Computed values

According to DFT (LDA), a neutral gallium vacancy (V_Ga) (site 1 of 3) in trigonal InGaN2 [P3m1] (36-atom host supercell) (remark: doubtful: the moment doesn't fit the electron count, so bands are partly filled on this k-mesh) has a net spin magnetisation per cell of 2.841 Bohr magnetons and a maximum site-projected spin moment of 0.667 Bohr magnetons.

At the DFT-PBEsol level, a neutral antimony vacancy (V_Sb) (site 2 of 3) in trigonal Al6PAs2Sb3 [P3m1] (48-atom host supercell) (remark: doubtful: the moment doesn't fit the electron count, so bands are partly filled on this k-mesh) shows a net spin magnetisation per cell of 0.727 Bohr magnetons and a maximum site-projected spin moment of 0.065 Bohr magnetons.